First-principles data

scalar-relativistic r2SCAN run on an isolated pair of neutral S and Cu atoms, lowest electronic state found, spin-unrestricted finished: net number of unpaired spins at a separation of 1.8 Å = 1